According to r2SCAN+rVV10, Y,Mo-codoped polar orthorhombic Hf0.5Zr0.5O2 (Pca2₁) with 12.5% Y and 6.25% Mo on the cation sites (no applied stress, random alloy modelled by one Hf13Zr13Y4Mo2O64 SQS, single-domain, axis convention: 1 the longest axis, 3 parallel to P on the fluorite-referenced branch) has a clamped-ion contribution to the piezoelectric constant e33 of 0.61 C/m², an internal-strain term of e33 of -2.42 C/m² and a C33 (clamped-ion) of 428 GPa.

According to r2SCAN+rVV10, a (110) superlattice of perovskite BaTiO3 and BaZrO3 (3 and 1 cation planes in turn, stress-free) (remark: not checked against measurements) has a total energy relative to the perovskite end members (0.75 BaTiO3 + 0.25 BaZrO3) of 16.6 meV per formula unit.

According to DD-PBE0 on HSE06 geometries, a pair made of N at the O position and a vacant O site in theta-Al2O3 (space group C2/m, monoclinic) (charge 0, spin 1/2, on the O site with 3 Al at a mean 1.83 Å and the O site with 4 Al at a mean 1.93 Å, about Cs symmetry, nucleus: Al with 4 O at 1.87 to 1.95 Å and 1 N at 1.89 Å, 3.43 Å from the atom with the most spin, mean of 2 alike) (remark: this charge is never the stable one) has an e²qQ/h of ²⁷Al of -13.2 MHz and an integrated spin magnetization in the atom's Voronoi volume of 0.090 electrons.

At the DFT-PBEsol level, Ga-doped polar orthorhombic ZrO2 (Pca2₁) with Ga on 6.25% of cation sites and charge-compensating vacancies on 1.56% of O sites (film orientation (001), biaxial strain -3%, one Zr30Ga2O63 SQS, switching path: uniform, via Pbcm, oxygen through the cation planes) (remark: the same calculation in r2SCAN+rVV10 missed its lab check; real films switch at far lower fields) shows a forward intrinsic coercive field (maximum-slope estimate from the switching path) of 12.3 MV/cm and a backward-switching intrinsic Ec, from the steepest gradient of the energy–polarization path of 10.3 MV/cm.

According to PBEsol on HSE06 geometries, W on In's site next to a vacancy of Zn in InGaZnO4 (space group P2/m) (Ga and Zn ordered in rows, charge 0, spin 1/2, on the In site with 6 O at a mean 2.19 Å, about C1 symmetry, nucleus: In with 6 O at 2.15 to 2.23 Å, 3.34 Å from the atom with the most spin) (remark: sensitive to the k-mesh; the isotropic part lacks core polarization) has an isotropic part of the ¹¹⁵In hyperfine interaction of 748 MHz and an axial component of the ¹¹⁵In hyperfine tensor, (A∥ − a_iso)/2 of 3.82 MHz.

According to HSE06-D3(BJ)//r2SCAN+rVV10, the etch step (*Ge)SiCl3 + HF(g) → *GeH + SiCl3F(g) (HF breaking the last Si-Ge back bond) on Ge(111) with a monolayer of H (one on each outermost Ge atom) (simulation cell of 1.25 nm²) (remark: its k-points omit Γ, so the gap may be too wide) has a position of the slab's lowest empty electronic level after the step and loss of any gaseous product (vacuum level set to zero) of -3.05 eV.

According to optB88-vdW//rev-vdW-DF2, *CH2 → *CH + *H on Ni2Al3(10-11) (Al-terminated) (remark: not checked against measurements) has a ΔEr (each adsorbed species calculated separately) of -0.60 eV.

At the r2SCAN-D4/SMD//B3LYP-D4 with no outer waters level, the aqueous-phase ligand exchange between [MoO(OH)3(H2O)] and C2H2O4 yielding [MoO(C2O4)(OH)(H2O)2] + H2O (ligand, in any protonation state: oxalate) (remark: not checked against measurements, and ωB97M-V/SMD's mean absolute error on binding constants is 9.3 log units) shows a log K at 25 °C of 7.8.